α-quartz silicon dioxide, C-C pair (C_{O}–C_{Si}), charge +1, spin 1/2, about C1 symmetry, nucleus: O with 1 C at 1.28 Å and 1 Si at 1.70 Å, 2.31 Å from the atom with the most spin; DD-PBE0 on HSE06 geometries; isotropic ¹⁷O hyperfine coupling a -25.8 MHz; axial ¹⁷O hyperfine coupling b (A∥ = a + 2b) -8.78 MHz; quadrupole coupling eQVzz/h of ¹⁷O -8.72 MHz; net spin on the atom (in its Voronoi cell) 0.049 electrons
gas-phase reaction GaH2I → GaHI + H; ωB97M-V//PBE0-D3(BJ) (remark: not checked against measurements); bond dissociation enthalpy at 298 K 320.6 kJ/mol; Gibbs energy of reaction at 298 K and 1 bar 285 kJ/mol; Gibbs energy of reaction at 500 K and 1 bar 260 kJ/mol; Gibbs energy of reaction at 700 K and 1 bar 234 kJ/mol
melt-quenched amorphous InGaZnO4 (quench rate 270 K/ps), In atom (bonded to 6 O at 2.05 to 2.50 Å), quenched, defect-free, sample ID 7; r2SCAN with semicore states (remark: such values missed their lab check, which had only other elements; a learned potential made the glass); quadrupole coupling C_Q of ¹¹⁵In 389 MHz
Zn-doped wurtzite BeO with Zn on 4.17% of cation sites, stress-free, Be46Zn2O48 SQS supercell, one configuration, monodomain; DFT-r2SCAN (remark: not checked against measurements); piezoelectric constant d33 0.8 pm/V; piezoelectric constant d31 -0.4 pm/V; piezoelectric constant d15 -0.4 pm/V; piezoelectric constant d33,f of a clamped film (along c) 0.60 pm/V
tetragonal LaPd2Ge2 in I4/mmm, after r2SCAN structural relaxation; DFT-HSE06; ballistic conductance per area (across the (001) plane) 0.741 ×10¹⁵ S/m²; ballistic conductance per area (across the (100) plane) 0.512 ×10¹⁵ S/m²; ballistic conductance per area (across the (110) plane) 0.508 ×10¹⁵ S/m²; ballistic conductance per area (across the (101) plane) 0.574 ×10¹⁵ S/m²; ballistic conductance per area (across the (111) plane) 0.539 ×10¹⁵ S/m²
reaction Co(PF3)* → Co* + PF3* on Co/Si-terminated CoSi(100) precovered with 15.4 Si per nm², A = 1.17 nm²; optB88-vdW//rev-vdW-DF2 (remark: this method puts whole depositions too far uphill; the surface itself rearranges; the layer rearranges into a higher form than its reference, and a lower one may exist); reaction energy (each species adsorbed separately) 0.61 eV
HfO2 with the monoclinic P21/c structure, La acceptors on 6.25% of the cation sublattice, O-site vacancies (1.56%) providing charge compensation, -1% biaxial strain relative to the polar phase's (001) plane, lowest-energy orientation for this phase, one Hf30La2O63 SQS cell; DFT (LDA) (remark: not checked against measurements); mean static permittivity (at fixed strain) 17.7; static permittivity normal to the film (at fixed strain, with its long axis along the film's normal and its twofold axis in the film's plane) 15.2; mean optical permittivity 5.02; lowest principal static permittivity (at fixed strain) 14.9; middle principal static permittivity (at fixed strain) 18.6; highest principal static permittivity (at fixed strain) 19.5
freestanding Hf0.5Zr0.5O2 membrane with (201) faces and 5 cation layers, derived from the antipolar orthorhombic Pbca polymorph, clean slab, Hf and Zr on alternating planes, indexed to a 10.0 × 5.2 × 5.1 Å bulk cell; r2SCAN+rVV10 (remark: not checked against measurements; it may have no barrier to the lower form; only metastable); spacing between cation layers 1 and 2 (counted from the face with the higher vacuum level) 1.375 Å; spacing between cation layers 2 and 3 (counted from the face with the higher vacuum level) 2.018 Å; spacing between cation layers 3 and 4 (counted from the face with the higher vacuum level) 1.741 Å; spacing between cation layers 4 and 5 (counted from the face with the higher vacuum level) 1.681 Å
CuAu-I ordered In0.5Ga0.5As, Ga-site Pt, net magnetization 1 μB (q = 0), 0 μB (q = -1); HISS + one-dimensional multiphonon theory with HSE06 coupling (remark: other routes probably dominate; such values missed their lab check badly, and real capture can be far faster); direct multiphonon capture cross-section at 300 K (electron capture at charge 0) 7e-22 cm²
gas-phase reaction Al(CH3CH(CH2)CH3)2(iPr-amd) → Al(CH3CH(CH3)NC(CH3)NCHCH3)(CH3CH(CH2)CH3)2 + CH3, iPr-amd: N,N'-diisopropylacetamidinate; a collision-limit estimate on ωB97M-V//PBE0-D3(BJ) with Lindemann falloff (remark: not checked against measurements); log10 of an upper bound on the rate constant in s⁻¹ (300 °C, in 100 Pa of N2) -9.9
the gas-phase ion-pair formation e⁻ + SiH2(iPr) → SiH2⁻ + iPr⁺ + e⁻; PBE0-D3(BJ)//ωB97X-D3(BJ) (remark: not checked against measurements); thermochemical threshold energy at 0 K 8.68 eV
the gas-phase dissociative electron attachment e⁻ + Ta(NtBu)H3 → Ta(NtBu)H2 + H⁻; r2SCAN-D4//ωB97X-D3(BJ) (remark: not checked against measurements); thermochemical threshold energy at 0 K 2.65 eV
substitutional hydrogen on an oxygen site, H_O, in amorphous indium gallium zinc oxide (In:Ga:Zn = 1:1:2), total charge +1, r(In–H) = 1.72 Å, r(H···O) = 2.52 Å to the nearest O; DFT-r2SCAN (remark: a learned potential made the glass; this method's wavenumbers just missed their lab check); highest harmonic wavenumber of H 1781 cm-1; Bader charge of H -0.34 e
amorphous HfO2 with 6.7×10¹⁴ F atoms/cm², reaction Hf(hfac)2* + F* + Hhfac(g) → Hf(hfac)3* + HF(g) at a top Hf atom (originally bonded to 5 F and 1 O), cell area 1.19 nm²; rev-vdW-DF2//r2SCAN+rVV10 (remark: not checked against measurements; a state may be metastable; crowded by its periodic images; one patch of a glass that a learned potential made; the surface is metastable, as it has a lower form); reaction energy of the ligand's uptake 0.10 eV
pristine RuAl(110), C atom (bonded to 3 H and C, and to Ru of the surface) of intact adsorbed acetylacetone (enol), surface concentration Γ = 1.00 nm⁻²; r2SCAN+rVV10; shortest bond length C-H 1.09 Å; longest bond length C-H 1.20 Å; bond length C-C 1.48 Å; bond length C-Ru (to the surface) 2.38 Å; height above the adsorbate-free surface's top heavy atom 2.6 Å
dissociative (e,2e) ionization of gas-phase MoH(CO)4 to CO⁺ and neutral MoH(CO)3; CCSD(T)//ωB97X-D3(BJ) (remark: not checked against measurements); thermochemical threshold energy at 0 K 15.51 eV
ZnO (P63mc) with Ca on 2.78% of the Zn sites (1.2×10²¹ cm⁻³), periodic array of neutral dopants, at the undoped r2SCAN lattice, no spin-orbit coupling; LAK on r2SCAN geometries (remark: not checked against measurements); number of free carriers per dopant in the host's bands 0.00
Ge–H bond-breaking reaction between the OH⁻ anion and the Ge model cluster GeH(GeH3)2-H with water as solvent, direct reaction in 1 M etchant without forming an adduct, 3 extra explicit solvent waters; r2SCAN-D4/SMD//B3LYP-D4 (remark: this method missed its lab check; no saddle was found, so a constrained structure stands in for it); Gibbs energy of the first transition state relative to the separated reactants (Ge-O forms and Ge-H breaks, 25 °C) 124.5 kJ/mol
corundum (aluminium oxide), C at an interstitial site, net spin moment: 1 μB for charge +1, 0 μB for charge 0, metastable defect configuration for charge +1; r2SCAN + one-dimensional multiphonon theory with HSE06 coupling (remark: one charge is never the lowest (negative U); other routes probably dominate; such values missed their lab check badly, and real capture can be far faster); direct multiphonon capture cross-section at 300 K (electron capture at charge +1) 1.1e-24 cm²
the reaction BN(C(CH3)(NCH3))(CH3)* → Me-amd* + B* on Ru(10-15), Me-amd: N,N'-dimethylacetamidinate; harmonic transition-state theory on RPBE//rev-vdW-DF2; log10 of the forward rate constant in s⁻¹ (200 °C) 3.7; log10 of the forward rate constant in s⁻¹ (300 °C) 5.3; log10 of the forward rate constant in s⁻¹ (400 °C) 6.4; log10 of the backward rate constant in s⁻¹ (300 °C, per site at unit coverages) 6.3
cubic cobalt in Fm-3m, freestanding 1-nm-thick (111)-oriented thin film, 5 atomic layers thick, [10-1] transport direction, T = 300 K; DFT-PBEsol (remark: not checked against measurements; a lower magnetic state may have been missed); ballistic conductance per width 18.2 G₀/nm; ballistic conductance per cross-sectional area 1.41 ×10¹⁵ S/m²; ratio to the bulk's ballistic conductance per area 0.850; ratio to the bulk's conductivity (at the same constant relaxation time) 0.795; share of the ballistic conductance in the majority spin channel 38 %
gas-phase reaction SnMe3(nBu) → SnHMe3 + C4H8, C4H8: 1-butene; PBE0-D3(BJ) (remark: not checked against measurements); reaction enthalpy at 298 K 108.7 kJ/mol; reaction entropy at 298 K and 1 bar 158 J/(mol K)
V_O defect in the interface region of a-HfO2 on a-InGaZn4O7, 0.6 Å into the amorphous InGaZn4O7 from interface 1, total charge 0, reaction: the O vacancy + H2 → 2 H on its cations; DFT-HSE06 (remark: one path at one site in one model; the H2 is bound to the site; not checked against measurements); energy of the transition state relative to the neutral site alone and H2 in the gas 1.36 eV
gas-phase reaction Mo(CH2CHCH2)4 → Mo(CH2CHCH2)2 + CH2CHCH2CH2CHCH2; RPBE//PBE0-D3(BJ) (remark: not checked against measurements; a ground state's spin is unsure); reaction enthalpy at 298 K 107.6 kJ/mol
c-silicon, Al-Au pair (Al_{Si}–Au_{Si}), net magnetization 2 μB (q = 0), 1 μB (q = -1); HISS (remark: the spin is unsure); mass-weighted displacement ΔQ between the charge states (0/-1) 2.34 amu^½ Å; largest displacement of an atom between the charge states (0/-1) 0.12 Å
zinc-blende AlP in F-43m, Ge on P's site, with the pure elements as reservoirs; r2SCAN with HSE06 band edges (remark: not checked against measurements); formation energy with Fermi level in mid gap 2.59 eV; most stable charge with Fermi level in mid gap -1 e
near-interfacial V_O in model 2 of an amorphous SiO2/InGaZnO4 bilayer, both layers amorphous, at a depth of 4.4 Å in amorphous SiO2 from interface 1, 2-fold coordinated by Si; DFT-HSE06 (remark: one site in one model; a metastable level; a nearby site is lower; a lower state of another sort isn't counted; not converged with the cell's size; this method missed its lab check); transition level above valence band of amorphous InGaZnO4 (+2/+1) 2.40 eV; transition level below conduction band of amorphous InGaZnO4 (+2/+1) 0.23 eV; transition level above valence band of amorphous SiO2 (+2/+1) 3.63 eV; transition level below conduction band of amorphous SiO2 (+2/+1) 3.84 eV
the gas-phase reaction TiCl2(NMe2)2 → TiCl2(NMe2) + NMe2; a collision-limit estimate on CCSD(T)//PBE0-D3(BJ) (remark: not checked against measurements); log10 of an upper bound on the high-pressure rate constant in s⁻¹ (200 °C) -17.0; log10 of an upper bound on the high-pressure rate constant in s⁻¹ (300 °C) -10.7; log10 of an upper bound on the high-pressure rate constant in s⁻¹ (400 °C) -6.2
interstitial F at the (211) twin boundary in θ-CuAl2, one solute atom per 0.74 nm²; DFT-r2SCAN (remark: not checked against measurements); Rice-Wang change in the work of separation per solute atom (negative if embrittling) (solute at its most stable site on either fracture surface) -0.94 eV; change in the work of separation per area (solute at its most stable site on either fracture surface) -0.20 J/m²; free-surface segregation energy from an interstitial site in bulk CuAl2 (negative if bound) (solute at its most stable site on either fracture surface) -1.40 eV
gaseous ZrOBr⁺, singlet, cation of: bromooxozirconium; ωB97X-D3(BJ); Zr-O distance 1.681 Å; Zr-Br distance 2.421 Å; Br-Zr-O angle 108 degrees
SiC in F-43m, Si on C's site at the intrinsic stacking fault on (111), charge 0; r2SCAN (VASP) (remark: not checked against measurements); segregation energy (on the site nearest the fault plane, negative if bound) -0.014 eV; segregation energy (on the lowest site near the fault, negative if bound) -0.023 eV; change in the fault energy per 1% of sites (of the C sites, estimated for a dilute random solution) 2.3 mJ/m²
reaction Ti(CH3)2(Cp)* → Ti(CH3)(Cp)* + CH3* on Al-terminated Al3Ti(110); RPBE//rev-vdW-DF2 (remark: this method puts whole depositions too far uphill); reaction energy (each species adsorbed separately) -0.20 eV